Simulation summary

When CaTi2O5 (space group Pbam) is calculated with r2SCANh, the total magnetic moment per atom is 0.00 μB per atom.